Calculated properties

Within r2SCAN+rVV10, a sheet of 1T-HfSe2 (space group P-3m1) (3 layers) is found to have an ionization energy of 5.79 eV.

Within PBEsol+D3, the (0001) surface of β-Si3N4 (space group P63/m) (7.3 Å film) is found to have an ionization energy of 5.73 eV.

The (11-20) surface of Na3LiS4 (space group P-6m2) (6.5 Å film) was studied in PBE+D3(BJ), where its ionization energy equals 4.17 eV.

a (0 1 0)-oriented monoclinic Y$_{2}$ScInN$_{4}$ surface (space group No. 8) (t$_{film}$ = 8.4 Å) was studied in DFT-PBE, where its ionization energy equals 3.44 eV.